* α-cristobalite SiO2 [P41212], (100) surface, 10.1 Å film: HSE06 hybrid DFT calculated band gap 4.2 eV; vs lab value: bulk SiO2 (quartz, P3121): band gap 9.0 eV (approximate)
* hcp Ni [P6$_3$/mmc, #194], (0001)-oriented surface, 4.0 Å film: DFT (PBE) near-Fermi-level density of states (DOS, window half-width ≈ 0.2 eV) 1.724 states/eV per atom, spin polarisation of the electronic states near the Fermi level -79.55 %, maximum site-projected spin moment 0.720 μ_B
* ordered GaTe$_{0.5}$Se$_{0.5}$ [R3m, #160], 2D slab, 2 layers: PBE+D3(BJ) (remark: doubtful) conduction band minimum below the vacuum level 3.9 eV
* BeZnO2 [P3m1], (11-20) surface, 5.9 Å film: DFT (PBE) conduction band minimum below the vacuum level 3.6 eV
* KCdSb [P4/nmm, #129], (100)-oriented surface, 9.6 Å film: DFT (PBEsol) calculated min. direct gap 0.439 eV
* C49 TiSi2 [Cmcm], neutral Si vacancy (8-fold site), 30-atom cell: r2SCAN meta-GGA mean outward relaxation of the nearest neighbours around the defect -0.016 Å, greatest distance moved by any host atom 0.086 Å
* PtAuSn$_2$ [P$\bar{3}$m1, #164], (11$\bar{2}$0)-oriented surface, 8.6 Å film: DFT (PBEsol) work function φ 4.6 eV
* GeSb2Se2Te2 [R3m], neutral Sb vacancy (next to 6 Se), 28-atom cell, from the pure elements: PET-OMat-S (machine-learned potential) (remark: doubtful: it includes the strain energy of another functional's geometry) energy of formation 0.8 eV
* PdPt2Ni [Pmmm], (110) surface, 6.7 Å film: DFT (PBE) surface energy 1.5 J m-2
* hcp Ag [P6$_3$/mmc, #194], (0001)-oriented surface, 14.4 Å film: EAM (force field) surface energy 0.6 J m-2; vs lab value: Ag (Fm-3m): mean surface energy 1.13 J/m² (solid-vapor interface)
* ordered Sc$_{0.5}$In$_{0.5}$N [Cmmm, #65]: PET-OMAD-S (machine-learned potential) formation energy -0.9 eV/atom
* HfSiO$_4$ [Cmmm, #65], Sb$_{\mathrm{Si}}$ defect, 1 in 4: DFT (PBEsol) unit-cell parameter a 6.491 Å, b 6.545 Å, c-axis length 3.016 Å, average nearest-neighbor distance at the 6-coordinate dopant site 2.101 Å, relative change in volume per atom 5.723 %